Computed values

Compound; System; Functional; Remark; Segregation energy from the film's middle (negative if favorable) [eV per Hf]
a free-standing (101) film of 6 cation layers cut from anatase (I41/amd) TiO2; 2×1 cell, bare, doped with 1 Hf for Ti per 39 Å² cell, dopants in the second cation layer; LDA on r2SCAN+rVV10 geometries; the same calculation in r2SCAN+rVV10 missed its lab check; -0.046